According to TM, MoCoAl<sub>2</sub> (P4/mmm, #123) (remark: not the ground state; doubtful) has a near-Fermi-level density of states (DOS, window half-width ≈ 0.2 eV) of 0.822 states/eV per atom and an average band velocity magnitude at E<sub>F</sub> of 2.869 10⁵ m/s. At the WC level, Mg<sub>2</sub>MnHgTe<sub>4</sub> (P3m1, #156) (on the lattice of Mg2CdHgTe4) shows a magnetic moment of 0.6 Bohr magnetons per atom.